formula	system	method	remark	result
GaN(10-10) fully terminated with OH on the top Ga atoms and H on the top N atoms, one per atom	recoil ejection of OH from the surface, kick along the outward normal to the group OH as a whole, which has 1 O-Ga bond to the surface and whose O lies 0.48 Å below the highest atom, 0.99 nm² cell at 0 K, one trajectory after a recoil of 5.243 eV	r2SCAN molecular dynamics	-	OH kinetic energy perpendicular to the surface at 7.28 fs 4.00 eV; OH kinetic energy perpendicular to the surface at 15.85 fs 2.45 eV; OH kinetic energy perpendicular to the surface at 26.35 fs 1.43 eV; OH kinetic energy perpendicular to the surface at 39.85 fs 0.89 eV; OH kinetic energy perpendicular to the surface at 57.85 fs 0.57 eV; OH kinetic energy perpendicular to the surface at 78.85 fs 0.42 eV
hydroxylated α-cristobalite SiO2(101) (single silanols, 4.9 OH/nm²)	reaction O-H* + AlH3(NEtMe2) → O-AlH2(NEtMe2)* + H2 (first ligand exchange), 1.63 nm² cell	transition-state theory on r2SCAN+rVV10	this method missed its lab check on barriers	log10 of the first-order rate constant in s⁻¹ for barrier crossing from the adsorbed state at 100 °C 6.0; log10 of the first-order rate constant in s⁻¹ for barrier crossing from the adsorbed state at 200 °C 7.3; log10 of the first-order rate constant in s⁻¹ for barrier crossing from the adsorbed state at 300 °C 8.1; log10 of the first-order rate constant in s⁻¹ for barrier crossing from the adsorbed state at 400 °C 8.7